Formula  Symmetry  Case  Theory  Remark  Result
W3Te5O  Cm  -  TASK  -  calculated Eg^dir 1.119 eV
K3RbAg2Bi2  Pm  -  PET-OMat-S+D3(BJ) (machine-learned potential)  -  bulk elastic modulus 17 GPa
In3AlSe6  R3  (0001) biaxial strain, ε = +0.75%  r²SCAN+SOC  doubtful: the gap is so narrow that the bands may be crossed or inverted  calculated bandgap 0.13 eV
La2Ag3AuSi4  C222  -  GGA-PBEsol  -  volume per atom 19.1 Å³/atom
Hf2C  P42/mnm  -  r²SCAN  -  crystallographic density Dx 12.50 g/cm^3; mean NN distance 2.275 Å; lattice constant a 5.405 Å; c lattice constant 3.354 Å; average Hf-site bond length (3 nearest neighbors) 2.280 Å
BaSrTe2  R-3m  ε_[11-20] = +1.5%, uniaxial  MACE-MPA-0 (machine-learned potential)  without LO-TO splitting  highest Γ-point phonon frequency 124 1/cm
ytterbium oxychloride  R-3m  pressurized to 2 GPa  HSE06+D3(BJ)  -  volume per atom 17.3 Å³/atom
MgZr3Au2NiAl2  Amm2  -  PET-OMat-S (machine-learned potential)  -  shear modulus (VRH average) 41.31 GPa; isotropic Young's modulus in the Voigt–Reuss–Hill (VRH) scheme 110.8 GPa; VRH Poisson's ratio 0.341; longitudinal sound velocity vl (polycrystalline) 4.598 km s⁻¹; aggregate shear-wave velocity VS 2.259 km s⁻¹; Debye temperature from elastic wave velocities 286.4 K